First-principles data

| crystal | space group | method | result | measured |
|---|---|---|---|---|
| NaCaCeBr6 | P-31c, No. 163 | r2SCAN+U | quadrupole coupling size (Ca) 0.284 MHz; highest NQR line (Ca) 0.061 MHz; field gradient Vzz (Br) -9.34 ×10²¹ V/m²; field gradient's asymmetry (Br) 0.38; quadrupole coupling size (Br) 69.8 MHz; highest NQR line (Br) 35.7 MHz | - |
| MgMoN2 | P6_3/mmc, No. 194 | DFT-r2SCAN | electron effective mass 0.64 electron masses | - |
| CaScAs | I4/mmm, No. 139 | DFT-r2SCAN | shear modulus 40.9 GPa; Young's modulus 100 GPa; Poisson ratio 0.22; density 3.72 g/cm³; hydrostatic bulk modulus 59.8 GPa; universal anisotropy index 0.09 | - |
| La4Zr3O12 | P1, No. 1 | DFT-r2SCAN | electrons per atom (filled shells, O 2p) 4.8; band centre from the valence band top (filled shells, O 2p) -1.58 eV | - |
| ScAlCr2O6 | R3 | r2SCAN+U shifted to the HSE06 gap | refractive index at long wavelengths 2.06; electronic permittivity 4.25; refractive index at 589 nm 2.11; birefringence at long wavelengths 0.012; birefringence at 589 nm 0.011; Abbe number 31 | - |
| Ta2NbW | Fm-3m, No. 225 | DFT-r2SCAN | wavelength (dip in reflectance) 550 nm; reflectance (dip in reflectance) 46 % | - |
| ordered Ag2Se0.5S0.5 | P4mm, No. 99 | DFT-r2SCAN | shear modulus 9.7 GPa; Young's modulus 25.7 GPa; Poisson ratio 0.33; density 6.38 g/cm³; hydrostatic bulk modulus 22.3 GPa; universal anisotropy index 8.2 | Ag2Se0.5S0.5 (aguilarite, P21/c): density 7.59 g/cm³ |
| Y10NiZn3 | P63/mmc | DFT-r2SCAN | nearest neighbours (Y–Ni) 2.72 Å; nearest neighbours (Y–Zn) 3.05 Å | - |